| compound | space group | system | method | log₁₀ D_tr of Na (or upper bound) at 600 K for a vacancy fraction of 2% on its sublattice (classical MD, DFT-corrected potential) [cm²/s] | log Na-ion conductivity (or upper bound) at 600 K with 2% Na vacancies [log₁₀ of S/cm] | activation energy for Na diffusion with 2% Na vacancies from MD with a DFT-corrected potential [eV] |
|---|---|---|---|---|---|---|
| Na9W3SbS16 | P-4 | element: Na, temperature: 600, vacancies: 2 | PET-MAD corrected by r²SCAN, by classical dynamics | -4.63 | 0.20 | 0.12 |